{"compound": "cubic HfFeRhAl(110) surface", "space_group": "F-43m, cubic", "system": "10.8 Å thick", "method": "r²SCAN", "DOS within ~0.2 eV of EF [states/eV per atom]": 0.355, "spin polarisation near the Fermi level [%]": -8.01, "max. atomic spin moment ms [Bohr magnetons]": 2.303}
{"compound": "hexagonal Mg2Cu3P(10-10) surface", "space_group": "P63/mmc, hexagonal", "system": "8.6 Å thick", "method": "HSE", "remark": "doubtful: the k-mesh, or the interpolation on it, may be too coarse", "E_vac − EF [eV]": 3.77}
{"compound": "CuAl4", "space_group": "I4/mmm", "method": "DFT-LDA", "DOS within ~0.4 eV of EF [states/eV per atom]": 0.342}
{"compound": "rhombohedral Ba2Au6ZnGa", "space_group": "R-3m, rhombohedral", "system": "Cd-for-Ga substitution (CdGa), on 1 of 4 sublattice sites", "method": "r²SCAN", "substitution energy E_sub [eV]": 0.90}
{"compound": "monoclinic Sr2AgGe2(010) surface", "space_group": "C2/m, monoclinic", "system": "9.3 Å thick", "method": "HISS", "remark": "doubtful: it includes the strain energy of another functional's geometry", "γ_surf [J/m²]": 0.87}
{"compound": "hexagonal Hf2Fe3Pt", "space_group": "P63/mmc, hexagonal", "system": "Ni-for-Fe substitution (NiFe), on 1 of 18 sublattice sites", "method": "r²SCAN", "remark": "doubtful", "DOS within ~0.4 eV of EF [states/eV per atom]": 0.841, "spin polarisation near the Fermi level [%]": -10.07, "total spin magnetic moment of the cell [Bohr magnetons]": 13.12, "max. atomic spin moment ms [Bohr magnetons]": 2.574}
{"compound": "hexagonal tin monoarsenide(10-10) surface", "space_group": "P63/mmc, hexagonal", "system": "3.4 Å thick", "method": "r²SCAN", "nearest-neighbor distance averaged over all atoms [Å]": 2.780, "slab thickness between the outermost nuclei [Å]": 1.631, "closest atom–atom distance [Å]": 2.780}
{"compound": "β-InSe", "space_group": "P63/mmc", "system": "Au substituting for Se, 1 in 16", "method": "vdW-DF2", "remark": "doubtful: the moment doesn't fit the electron count, so bands are partly filled on this k-mesh", "calculated highest occupied to lowest unoccupied eigenvalue gap [eV]": 0.000}
{"compound": "alpha-MgCl2", "space_group": "R-3m", "system": "sheet, 4 layers", "method": "HSE06+D3", "energy of cleavage [J/m²]": 0.16}
{"compound": "tetragonal Fe4Co4Ni5", "space_group": "I4/m, tetragonal", "method": "PET-OMat-S (machine-learned potential)", "E_f [eV per atom]": -0.03}
{"compound": "monoclinic ordered ScBiSe2Te0.5S0.5", "space_group": "C2/m, monoclinic", "method": "rev-vdW-DF2", "calculated energy band gap [eV]": 0.74}
{"compound": "monoclinic Ge6S3SeTe2", "space_group": "Pm, monoclinic", "system": "neutral Te monovacancy (VTe) (site 2 of 2), 24-atom simulation cell", "method": "TASK", "calculated widest gap in the density of states around EF [eV]": 0.470, "calculated highest occupied to lowest unoccupied eigenvalue gap [eV]": 0.470}
{"compound": "ScHf2Si2", "space_group": "P4/mbm", "system": "(100) surface, 3.5 Å film", "method": "r²SCAN", "DOS within ~0.2 eV of EF [states/eV per atom]": 1.217}
{"compound": "CTGS (Ca3Ga3Si2TaO14)", "system": "N-for-O substitution (NO) (next to 1 Ga and 1 Si), on 1 of 28 sublattice sites", "method": "GGA-PBEsol", "substitution energy E_sub [eV]": 5.17}
{"compound": "YScIr", "space_group": "Pnma", "system": "(010) surface, 12.7 Å film", "method": "MS-B86bl", "remark": "doubtful: it includes the strain energy of another functional's geometry", "γ_surf [J/m²]": 1.22}
{"compound": "AgCrO3F", "space_group": "C2/m", "system": "sheet, 1 layer", "method": "HSE06+D3", "nearest-neighbor distance averaged over all atoms [Å]": 1.725, "geometric thickness (center to center of the outermost atoms) [Å]": 6.588, "unit-cell edge length a [Å]": 8.701, "cell parameter along the b axis [Å]": 9.876}
{"compound": "orthorhombic Ba4Mg4As3PO2", "space_group": "Amm2, orthorhombic", "method": "HSE", "calculated energy band gap [eV]": 0.94}
{"compound": "orthorhombic Ca3FeN3(001) surface", "space_group": "Cmcm, orthorhombic", "system": "12.4 Å thick", "method": "HSE", "max. atomic spin moment ms [Bohr magnetons]": 2.421}
{"compound": "trigonal InAl5N3P3", "space_group": "P3m1, trigonal", "system": "neutral P monovacancy (VP) (next to 1 Al and 3 In), relative to the pure elements, supercell of 48 atoms", "method": "DFT-LDA", "remark": "doubtful: it includes the strain energy of another functional's geometry", "formation energy [eV]": -0.48}
{"compound": "monoclinic SnGe8Si3", "space_group": "C2, monoclinic", "system": "Pb-for-Ge substitution (PbGe) (site 4 of 5), on 1 of 24 sublattice sites", "method": "r²SCAN", "unit-cell edge length a [Å]": 5.716, "cell parameter along the b axis [Å]": 17.11, "cell parameter along the c axis [Å]": 5.711, "mean dopant-site bond length (CN = 4) [Å]": 2.656, "volume change per atom [%]": 1.709}
{"compound": "pyrochlore gadolinium titanate", "system": "vanadium-for-Ti substitution, on 1 of 8 sublattice sites", "method": "PBEsol+SOC", "remark": "doubtful", "total spin magnetic moment of the cell [Bohr magnetons]": 56.63, "max. atomic spin moment ms [Bohr magnetons]": 6.733, "maximum absolute m_orb over all atomic sites [Bohr magnetons]": 0.078}
{"compound": "trigonal InGa3Al2N6", "space_group": "P31m, trigonal", "system": "P-for-N substitution (PN) (next to 1 Al and 3 Ga), on 1 of 18 sublattice sites", "method": "r²SCAN", "unit-cell edge length a [Å]": 5.626, "cell parameter along the c axis [Å]": 5.277, "mean dopant-site bond length (CN = 4) [Å]": 2.227, "volume change per atom [%]": 3.663}
{"compound": "cubic VRh7", "space_group": "Fm-3m, cubic", "system": "neutral Rh monovacancy (v(Rh)) (next to 10 Rh and 2 V), 32-atom simulation cell, Rh-rich chemical potentials", "method": "r²SCAN+SOC", "remark": "doubtful", "formation energy [eV]": 2.17}
{"compound": "monoclinic Ti2PtS4Se2", "space_group": "Cm, monoclinic", "method": "rev-vdW-DF2", "calculated energy band gap [eV]": 0.25}
{"compound": "rhombohedral Zr2TiVN4(11-20) surface", "space_group": "R3m, rhombohedral", "system": "7.7 Å thick", "method": "HSE03", "calculated energy band gap [eV]": 0.00}
{"compound": "tetragonal BaMgZr2O6", "space_group": "I-42m, tetragonal", "method": "DFT-LDA", "remark": "doubtful: it includes the strain energy of another functional's geometry", "formation energy referenced to the I4/mcm phases of BaZrO3 and MgZrO3 [meV per atom]": -16.36}
{"compound": "orthorhombic ordered MoS1.5Te0.5", "space_group": "Pmc21, orthorhombic", "system": "atomically thin sheet, thickness of 2 layers", "method": "HSE", "remark": "doubtful", "E_vac − E_CBM [eV]": 5.55}
{"compound": "tetragonal ordered CsRbTe0.75Se0.25", "space_group": "I4mm, tetragonal", "method": "SevenNet-0 (machine-learned potential)", "E_f [eV per atom]": -1.06}
{"compound": "SnSSe", "space_group": "C2/m", "system": "sheet, 1 layer", "method": "rVV10", "E_vac − E_CBM [eV]": 5.58}
{"compound": "germanium(II) telluride", "system": "neutral Te monovacancy (VTe) in a sheet, 36-atom simulation cell", "method": "DFT-LDA", "calculated widest gap in the density of states around EF [eV]": 0.269, "calculated highest occupied to lowest unoccupied eigenvalue gap [eV]": 0.269}
{"compound": "Ca4Cd3Ag", "space_group": "Im-3m", "method": "r²SCAN", "V/N [Å³ per atom]": 27.1}
{"compound": "BaSrZn2SiSn", "space_group": "P3m1", "system": "neutral Zn-on-Sn antisite, 24-atom cell, from the pure elements", "method": "r²SCAN", "formation energy [eV]": 1.39}